DFT results

Q: What does phonons alone in r²SCAN, at 300 K give for Pb2Pd3Se2 (R-3m, no. 166)?
A: The mean free path of electrons at 300 K in r2SCAN is 6.3 nm.

Q: What does phonons alone in r²SCAN, at 300 K give for lanthanum monoiodide (R-3m, no. 166)?
A: The mean free path of electrons at 300 K in r2SCAN is 7.4 nm.

Q: What does phonons alone in r²SCAN, at 300 K give for Be2Ta (Fd-3m, no. 227)?
A: The mean free path of electrons at 300 K in r2SCAN is 6.0 nm.

Q: What does phonons alone in r²SCAN, at 300 K give for LaMgPd (P-62m)?
A: The mean free path of electrons at 300 K in r2SCAN is 3.6 nm.

Q: What does phonons alone in r²SCAN, at 300 K give for CuScSi (P-62m, no. 189)?
A: The mean free path of electrons at 300 K in r2SCAN is 15.8 nm.

Task: estimate the phonons alone in r²SCAN, at 300 K result for ZnCu2MgGe2 (P4/nmm, no. 129).
Answer: mean free path of electrons at 300 K in r2SCAN 13.5 nm

Q: What does phonons alone in r²SCAN, at 300 K give for Al3Pd2La (P6/mmm, no. 191)?
A: The mean free path of electrons at 300 K in r2SCAN is 9.0 nm.

Task: estimate the phonons alone in r²SCAN, at 300 K result for SnIr2Li (Fm-3m, no. 225).
Answer: mean free path of electrons at 300 K in r2SCAN 33.7 nm

Task: estimate the phonons alone in r²SCAN, at 300 K result for BePtPdLi (F-43m, no. 216).
Answer: mean free path of electrons at 300 K in r2SCAN 33.8 nm

Q: What does phonons alone in r²SCAN, at 300 K give for rock-salt zirconium mononitride?
A: The mean free path of electrons at 300 K in r2SCAN is 4.8 nm.

Task: estimate the phonons alone in r²SCAN, at 300 K result for Cd2MgY (Fm-3m, no. 225).
Answer: mean free path of electrons at 300 K in r2SCAN 14.0 nm

Q: What does phonons alone in r²SCAN, at 300 K give for Y2AsS (R-3m)?
A: The mean free path of electrons at 300 K in r2SCAN is 9.6 nm.

Task: estimate the phonons alone in r²SCAN, at 300 K result for ZnPtLa4 (Pmn21, no. 31).
Answer: mean free path of electrons at 300 K in r2SCAN 1.2 nm

Q: What does phonons alone in r²SCAN, at 300 K give for MgPdAl (Cmcm)?
A: The mean free path of electrons at 300 K in r2SCAN is 11.7 nm.

Q: What does phonons alone in r²SCAN, at 300 K give for LiPtH (P-6m2)?
A: The mean free path of electrons at 300 K in r2SCAN is 27.4 nm.

Q: What does phonons alone in r²SCAN, at 300 K give for AlNi2Si (Fm-3m, no. 225)?
A: The mean free path of electrons at 300 K in r2SCAN is 12.5 nm.

Q: What does phonons alone in r²SCAN, at 300 K give for rock-salt YSe (Fm-3m)?
A: The mean free path of electrons at 300 K in r2SCAN is 2.9 nm.

Q: What does phonons alone in r²SCAN, at 300 K give for ZnCuNi (P4mm, no. 99)?
A: The mean free path of electrons at 300 K in r2SCAN is 24.2 nm.

Q: What does phonons alone in r²SCAN, at 300 K give for IrCu3Ca4N4 (Cmmm, no. 65)?
A: The mean free path of electrons at 300 K in r2SCAN is 62.9 nm.

Q: What does phonons alone in r²SCAN, at 300 K give for NbCaB4 (P6/mmm, no. 191)?
A: The mean free path of electrons at 300 K in r2SCAN is 4.8 nm.

Task: estimate the phonons alone in r²SCAN, at 300 K result for PdZr2H2 (I4/mmm, no. 139).
Answer: mean free path of electrons at 300 K in r2SCAN 2.0 nm

Task: estimate the phonons alone in r²SCAN, at 300 K result for LiPtSb (F-43m).
Answer: mean free path of electrons at 300 K in r2SCAN 7.9 nm

Q: What does phonons alone in r²SCAN, at 300 K give for cubic Laves phase lanthanum dialuminide?
A: The mean free path of electrons at 300 K in r2SCAN is 4.1 nm.

Q: What does phonons alone in r²SCAN, at 300 K give for rock-salt scandium monosulfide?
A: The mean free path of electrons at 300 K in r2SCAN is 2.7 nm.